Calculated properties

| Compound | Symmetry | Case | Method | Mean transverse strain [%] |
|---|---|---|---|---|
| Ba3Mn2O8 | R-3m, no. 166 | +0.5% uniaxial strain along [0001] | GGA-PBEsol | -0.167 |
| Mn2FeCo | P4/mmm | -1% uniaxial strain along [001] | GGA-PBEsol | 0.377 |
| berlinite (AlPO4) | - | -1.5% uniaxial strain along [11-20] | GGA-PBEsol | 0.200 |
| GaAlAsSb | R3m, no. 160 | +1% uniaxial strain along [0001] | GGA-PBEsol | -0.202 |
| Ga3Al2N5 | I-4m2 | +1% uniaxial strain along [001] | GGA-PBE | -0.338 |
| MgZnSe2 | R3m | +1.5% uniaxial strain along [0001] | GGA-PBEsol | -0.409 |
| YScAlN3 | P3m1 | -1.2% uniaxial strain along [1-100] | DFT-LDA | 0.315 |
| CuPt-ordered In2PAs | - | -0.5% uniaxial strain along [0001] | GGA-PBEsol | 0.113 |